Simulation summary

Within r2SCAN ΔSCF on r2SCAN+rVV10 geometries, an N atom (in C9H27N3Sn; bonded to H, 2 C and Sn; donating an H bond to O) of reacted Sn(iPr)(NMe2)3 (turned into C9H27N3Sn (with H2 from the slab, on O)) on α-cristobalite SiO2(101) slab with single (Q3) silanols at a coverage of 4.9 nm⁻² (coverage 0.61 × 10¹⁴ cm⁻²) (remark: not checked against measurements; other products may be lower) is found to have a core-level N 1s binding-energy shift (relative to N bonded to 2 C and Sn in gaseous Sn(iPr)(NMe2)3) of 2.62 eV, an initial-state part of the N 1s shift (relative to N bonded to 2 C and Sn in gaseous Sn(iPr)(NMe2)3) of 3.00 eV and a final-state (screening) part of the N 1s shift (relative to N bonded to 2 C and Sn in gaseous Sn(iPr)(NMe2)3) of -0.38 eV.